Computed values

silicon substituted for aluminum at the coincidence interface of NiAl(110) and oxygen-terminated alpha-quartz SiO2(0001), one solute atom per 1.74 nm², matched at 15:8 surface cells, rotated by 30°, SiO2 strained by 2.9% and 0.8% by DFT-r2SCAN (remark: this method missed its lab check; an idealized interface, with no sites tried inside the SiO2; the partner has distorted; the conductor would break within itself first; the fracture surfaces are metastable; the bare oxygen-rich face may have a lower form) => Rice-Wang embrittlement energy per solute atom, signed negative for embrittlers and positive for cohesion enhancers, solute ending up on the NiAl fracture surface 0.07 eV, shift in the work of separation per unit interface area due to segregation, for cleavage leaving the solute on NiAl 0.01 J/m^2
V/N co-substituted rutile TiO2 (1 Ti-site V and 1 O-site N per 8 f.u.), lowest arrangement found, stress-free, space group Cm, the ideal rutile cell's axes a ≤ b, single domain at 0 K and fixed strain by DFT-PBEsol (remark: the same calculation in r2SCAN+rVV10 missed its lab check; the cell is polar, so this may be a frozen ferroelectric's response; undoped rutile TiO2 comes out much too soft) => c-axis large-signal dielectric constant κ for a ±1 MV/cm field swing 233, induced dipole moment per unit volume at 1 MV/cm along +c or −c, whichever is dielectrically stiffer 15.62 μC/cm², energy-storage density W at E = 1 MV/cm (E ∥ c, stiffer polarity) 6.86 J/cm³, dielectric polarization induced by a c-axis bias of 1 MV/cm of the softer polarity 25.40 μC/cm², stored energy density at 1 MV/cm along c (softer field polarity) 12.50 J/cm³
reaction AlH2(acac)* → AlH2* + acac* on Al-terminated θ-CuAl2(001), acac: acetylacetonate by RPBE//rev-vdW-DF2 (remark: this method puts whole depositions too far uphill; the surface itself rearranges) => reaction energy at infinite separation of the adsorbed species 0.10 eV
TiCl2(NH2)⁻(g) → TiCl2(g) + NH2⁻(g) by ωB97M-V//ωB97X-D3(BJ) (remark: not checked against measurements) => dissociation energy D_0 4.44 eV
MoH(NH3)Cp2 adsorbed on Mo/N-terminated β-Mo2N(001) by rev-vdW-DF2 => total net Bader charge summed over the adsorbate atoms -1.60 e, work-function difference between the surface with and without the adsorbate, one adsorbate per 1.62 nm² -1.09 eV, highest harmonic vibrational frequency of the adsorbate 3450 cm^-1
OsAl (Pm-3m, no. 221), C at an interstitial site (C_{i}), most stable site, C next to 2 Al and 4 Os, C taken from CH4 with release of H2 by DFT-r2SCAN (remark: not checked against measurements) => energy of solution ΔE_sol (ZPE not included) 2.91 eV, E_sol (with ZPE) 2.37 eV
an extra W atom in amorphous W4N, relaxed from the largest voids, mean over sites by RPBE on r²SCAN geometries (remark: the same calculation in r2SCAN missed its lab check; a learned potential made the glass; single hops understate the barrier to diffusion) => migration barrier of the lowest-energy single hop, relative to its starting site 1.32 eV, solution energy at the saddle point of the lowest-barrier hop, relative to bulk W 2.97 eV
amorphous 1:1:2 indium-gallium-zinc oxide, H atom (neighbours Zn at 1.69 Å (which has 3 O), Zn at 1.72 Å (3 O); nearest O at 2.66 and 2.77 Å) at interstitial H (charge -1; as H on metal; nearest metals Zn at 1.7 Å, Zn at 1.7 Å, Zn at 2.7 Å, In at 2.9 Å and Zn at 3.0 Å) by LAK on r²SCAN geometries (remark: such values missed their lab check, which had only other elements; a learned potential made the glass; usually not the lowest form at this charge) => ²H quadrupole coupling constant C_Q 0.047 MHz, EFG asymmetry parameter η 0.60
β-Ga2O3 (C2/m), Mn on Ga's site, on the Ga site with 6 O neighbours at a mean 2.00 Å, net spin 3 μB at charge +1 and 4 μB at charge 0 by HISS (remark: the host also self-traps holes; such values missed their lab check) => vertical transition energy for radiative hole capture, initial charge state 0 0.94 eV, vertical optical transition energy for hole ionization at q = +1 3.77 eV
*SiH2N(CH3)2 → *N(CH3)2 + *SiH2 on the Si-terminated (112) facet of tetragonal-phase MoSi2 by optB88-vdW//rev-vdW-DF2 (remark: not checked against measurements) => reaction energy at infinite separation of the adsorbed species 0.08 eV
α-quartz GeO2 (P3_121, no. 152), Ru at an interstitial site (Ru_{i}) by DD-RSH-CAM => nearest-neighbour Ru–O distance, charge state +5 1.77 Å, nearest-neighbour Ru–O distance, charge state +4 1.80 Å, nearest-neighbour Ru–O distance, charge state +3 1.81 Å, nearest-neighbour Ru–O distance, charge state +2 2.01 Å, nearest-neighbour Ru–O distance, charge state 0 2.09 Å
wurtzite GaN with In on 16.7% of the cation sites, (0001) film at -2% biaxial strain, one quasi-random Ga40In8N48 cell, single domain by DFT-r2SCAN (remark: not checked against measurements) => C11 359 GPa, C12 156 GPa, C13 105 GPa, C33 399 GPa, C44 83 GPa